Simulation summary

formula  symmetry  system  method  result
hexagonal magnesium molybdenum nitride (MgMoN2)  P63/mmc  -  r²SCAN  lowest zone-center optical phonon frequency (negative if imaginary) 123.4 cm-1; ε∞ (isotropic average) 11.16; mean long-wavelength refractive index 3.341
hexagonal titanium zinc indium nitride (Ti4ZnInN2)  P-6m2  -  HSE06  lowest zone-center optical phonon frequency (negative if imaginary) 80.15 cm-1
rhombohedral CaNi3 intermetallic  R-3m  -  HSE06  lowest zone-center optical phonon frequency (negative if imaginary) -49.39 cm-1
CdBr2  P3m1  -  PET-OMAD-S+D3(BJ) (machine-learned potential)  lowest zone-center optical phonon frequency (negative if imaginary) 19.92 cm-1
monoclinic ZnHgSeS  Cc  -1.2% [010] uniaxial strain  MACE-MPA-0 (machine-learned potential)  lowest zone-center optical phonon frequency (negative if imaginary) 34.68 cm-1
trigonal dilithium hexafluorozirconate (Li2ZrF6)  P-31m  -  r²SCAN  lowest zone-center optical phonon frequency (negative if imaginary) 165.3 cm-1; ε∞ (isotropic average) 2.267; mean long-wavelength refractive index 1.506; signed birefringence (nε − nω) 0.009
RuRh3  I4/mmm  -  PBEsol  lowest zone-center optical phonon frequency (negative if imaginary) 178.7 cm-1; phonon contribution to the basal-plane electrical resistivity at room temperature 6.837 micro-ohm cm; c-axis electron-phonon resistivity at room temperature 8.057 micro-ohm cm; λ 0.471; mean free path le of conduction electrons at room temperature 6.104 nm
CrSnO2  P63/mmc  +1.5% biaxial strain in the (11-20) plane  PBEsol  lowest zone-center optical phonon frequency (negative if imaginary) 38.99 cm-1
In5Al3Sb8  R3m  -  r²SCAN  lowest zone-center optical phonon frequency (negative if imaginary) 20.81 cm-1
Ti2Ir2BiSb  P-4m2  -  r²SCAN  lowest zone-center optical phonon frequency (negative if imaginary) 78.25 cm-1
tetragonal Ir2MnGa intermetallic  P4/mmm  -  PBEsol  lowest zone-center optical phonon frequency (negative if imaginary) 100.2 cm-1
rhombohedral scandium lithium sulfide (ScLiS2)  R-3m  -  PBEsol  lowest zone-center optical phonon frequency (negative if imaginary) -141.8 cm-1; ε∞ (isotropic average) 5.518; mean long-wavelength refractive index 2.349; signed birefringence (nε − nω) -0.554